First-principles data

With r²SCAN, we obtain for a neutral Te vacancy in SnSTe (C2) (36-atom cell) a calculated widest gap near the Fermi level of 1.104 eV and a calculated gap between filled and empty levels of 1.104 eV.